Al₃Mo₈N₁₆(101) slab (P2/m) / DFT-r2SCAN / E_surf 1.46 J/m²
AcCo₂Al₉(202̄1) slab (P6/mmm), non-spin-polarized / DFT-r2SCAN / E_surf 1.31 J/m²
Co₇Zn₄Si(001) slab (Immm) / DFT-r2SCAN / E_surf 1.61 J/m²
Ti₅Ga₂(100) slab (Imma) / DFT-PBEsol / E_surf 2.03 J/m²